DFT results

α-cristobalite SiO2(101) with 4.9 single silanols per nm², O atom (in C3H9O4Si; bonded to O and C) of the adsorbed product of the step O-SiHMe(OEt)* + O3 → O-SiH(OEt)(OOOMe)* (earlier: SiHMe(OEt)2 binds at O-H and loses OEt as EtOH), coverage 0.61 per nm² / HSE06 ΔSCF on r²SCAN+rVV10 geometries (remark: its lab check passed, but had no case like this; the product may have lower forms; less sure, as electrons probably drifted into a level that the hole pulls down) / O 1s binding energy (referenced to the vacuum level of the adsorbate-free surface, calibrated to one measured line): 539.72 eV / O 1s core-level shift with respect to the substrate line: 1.77 eV